orthorhombic zirconium monosilicide (space group No. 65) was studied in LDA (remark: without LO-TO splitting), where its highest phonon wavenumber at q = 0 (without LO–TO splitting) equals 335 1/cm. AlInO3 (space group R3c) (-3% uniaxial strain along [11-20]) was studied in PBE+D3, where its computed E_g^dir equals 2.703 eV. CsTlI3 (space group Pm-3m) was studied in PBE+D3(BJ), where its volume equals 47.1 Å^3/atom. Within r2SCAN, AlB5P6 (space group P-62m) (remark: doubtful) is found to have a DOS within ~0.4 eV of E_F of 0.046 states/eV per atom.